DFT results

Calculations on SrCu2O2 (space group I41/amd, tetragonal) (uniaxial strain ε = +1% along [001]) with r²SCAN yield a mean transverse strain of -0.489 %.

Calculations on Hf3Pt2SSe9 (space group P3m1, trigonal) (uniaxial strain ε = -1% along [1-100]) with r2SCAN+rVV10 yield a mean transverse strain of 0.282 %.

Calculations on wurtzite GaN (space group P63mc) (-1.2% uniaxial strain along [1-100]) with r²SCAN yield a mean transverse strain of 0.302 %.

Calculations on SrPd2In (space group P63/mmc, hexagonal) (uniaxial strain ε = -1% along [11-20]) with r²SCAN yield a mean transverse strain of 0.365 %.

With r²SCAN, we obtain for magnesium nitride (Mg3N2) (space group R-3c, rhombohedral) (uniaxial strain ε = -1% along [0001]) a mean transverse strain of 0.186 %.

With r²SCAN, we obtain for LaPdSi (space group I41md) (+2.25% uniaxial strain along [110]) a mean transverse strain of -0.723 %.

Calculations on GaAl3AsSb3 (space group P3m1, trigonal) (uniaxial strain ε = +2.4% along [0001]) with r²SCAN yield a mean transverse strain of -0.423 %.

With r2SCAN+D3(BJ), we obtain for GeBiTe3 (space group R-3, rhombohedral) (uniaxial strain ε = +3% along [1-100]) a mean transverse strain of -0.995 %.

Calculations on Au2BrI (space group P-421m, tetragonal) (uniaxial strain ε = +1% along [110]) with r2SCAN+D3(BJ) yield a mean transverse strain of -0.339 %.

With r²SCAN, we obtain for MgZnO2 (space group P-4m2) (-2% uniaxial strain along [001]) a mean transverse strain of 0.848 %.

With r2SCAN+rVV10, we obtain for r-BN (space group R3m) (+2% uniaxial strain along [11-20]) a mean transverse strain of -0.208 %.

With r²SCAN, we obtain for B2PSb (space group R3m, rhombohedral) (uniaxial strain ε = +1.5% along [0001]) a mean transverse strain of -0.162 %.

With r²SCAN, we obtain for La2Rh4NiPdB2 (space group I4/mmm, tetragonal) (uniaxial strain ε = -1.5% along [001]) a mean transverse strain of 0.407 %.

With r²SCAN, we obtain for Al8P4As3Sb (space group P3m1, trigonal) (uniaxial strain ε = -2.25% along [11-20]) a mean transverse strain of 0.519 %.

Calculations on Cu2Sb-type MnAlGe (space group P4/nmm) (+1% uniaxial strain along [001]) with r²SCAN yield a mean transverse strain of -0.248 %.

With r²SCAN, we obtain for CdZnSSe (space group R3m, rhombohedral) (uniaxial strain ε = -3% along [0001]) a mean transverse strain of 0.993 %.

With r²SCAN, we obtain for BeZnSeTe (space group R3m, rhombohedral) (uniaxial strain ε = +4.5% along [1-100]) a mean transverse strain of -1.004 %.

Calculations on Sr2Mn2OTe2F2 (space group I4/mmm, tetragonal) (uniaxial strain ε = -1.5% along [110]) with HSE06 yield a mean transverse strain of 0.501 %.

Calculations on In3Al4P7 (space group R3m, rhombohedral) (uniaxial strain ε = +2.4% along [1-100]) with PBEsol yield a mean transverse strain of -0.635 %.

Calculations on α-Ti (space group P63/mmc) (-2% uniaxial strain along [0001]) with PBEsol yield a mean transverse strain of 0.622 %.

Calculations on SrCO3 (space group R3m) (+1.5% uniaxial strain along [0001]) with HSE06 yield a mean transverse strain of -0.219 %.

Calculations on Ti3Mo3Ge2Si (space group P-62m, hexagonal) (uniaxial strain ε = +2% along [0001]) with r²SCAN yield a mean transverse strain of -0.521 %.

With r²SCAN, we obtain for rocksaline MgMoN2 (uniaxial strain ε = -1% along [0001]) a mean transverse strain of 0.126 %.

With r²SCAN, we obtain for L10 CoPt (space group P4/mmm, tetragonal) (uniaxial strain ε = +1% along [001]) a mean transverse strain of -0.283 %.